Calculated properties

With r2SCAN, we obtain for monoclinic Tb$_3$ONSe$_2$ in C2/m (at 600 K) a phononic part of the thermal conductivity for heat flow along the crystallographic a axis of 1.7 W m⁻¹ K⁻¹, a lattice thermal conductivity along [010] of 3.1 W m⁻¹ K⁻¹ and a LTC along the c-axis of 1.5 W m⁻¹ K⁻¹. With r2SCAN, we obtain for monoclinic yttrium oxide (at 300 K) a phononic part of the thermal conductivity for heat flow along the crystallographic a axis of 4.4 W m⁻¹ K⁻¹, a lattice thermal conductivity along [010] of 5.3 W m⁻¹ K⁻¹ and a LTC along the c-axis of 4.0 W m⁻¹ K⁻¹. In experiments on Y2O3 (bixbyite, Ia-3), the thermal conductivity is 13 W/(m K) (300 K). In experiments on Y2O3 (cubic, Ia-3), the thermal conductivity is 13.4 W/(m K) (single crystal). Calculations on monoclinic RhSnS in P2$_1$/c (at 600 K) with r2SCAN yield a phononic part of the thermal conductivity for heat flow along the crystallographic a axis of 6.9 W m⁻¹ K⁻¹, a lattice thermal conductivity along [010] of 6.5 W m⁻¹ K⁻¹ and a LTC along the c-axis of 6.9 W m⁻¹ K⁻¹. With r2SCAN+rVV10, we obtain for orthorhombic Ca$_2$SiSe$_4$ in Ama2 (at 300 K) a κ$_{lat}$ of 0.53 W m⁻¹ K⁻¹, a phonon thermal conductivity of the isotopically pure crystal of 0.55 W m⁻¹ K⁻¹, a lattice contribution to the thermal conductivity with 100 nm grains of 0.50 W m⁻¹ K⁻¹, a thermal diffusivity of the lattice of 0.35 mm²/s, a constant-volume heat capacity of 1.50 MJ/(m³ K) and a heat-capacity-weighted anharmonic phonon linewidth as a percentage of frequency of 7.8. Calculations on Na2Cr2TiS6 in C2/m (at 600 K) with r2SCAN yield a phononic part of the thermal conductivity for heat flow along the crystallographic a axis of 2.3 W m⁻¹ K⁻¹, a lattice thermal conductivity along [010] of 2.0 W m⁻¹ K⁻¹ and a LTC along the c-axis of 0.86 W m⁻¹ K⁻¹. With r2SCAN, we obtain for KBaB5O9 in P21/c (at 600 K) a κ$_{lat}$ of 1.2 W m⁻¹ K⁻¹, a phonon thermal conductivity of the isotopically pure crystal of 1.2 W m⁻¹ K⁻¹, a lattice contribution to the thermal conductivity with 100 nm grains of 1.1 W m⁻¹ K⁻¹, a thermal diffusivity of the lattice of 0.45 mm²/s, a constant-volume heat capacity of 2.66 MJ/(m³ K) and a heat-capacity-weighted anharmonic phonon linewidth as a percentage of frequency of 5.9. With r2SCAN, we obtain for orthorhombic In$_2$TiO$_5$ (indium titanate) in Pnma (at 300 K) a phononic part of the thermal conductivity for heat flow along the crystallographic a axis of 5.3 W m⁻¹ K⁻¹, a lattice thermal conductivity along [010] of 5.9 W m⁻¹ K⁻¹ and a LTC along the c-axis of 4.5 W m⁻¹ K⁻¹. Calculations on tetragonal KGdTe$_4$ in P4/nbm (at 300 K) with r2SCAN+rVV10 yield a κ$_{lat}$ of 1.5 W m⁻¹ K⁻¹, a phonon thermal conductivity of the isotopically pure crystal of 1.5 W m⁻¹ K⁻¹, a lattice contribution to the thermal conductivity with 100 nm grains of 1.1 W m⁻¹ K⁻¹, a thermal diffusivity of the lattice of 1.2 mm²/s, a constant-volume heat capacity of 1.20 MJ/(m³ K) and a heat-capacity-weighted anharmonic phonon linewidth as a percentage of frequency of 2.3.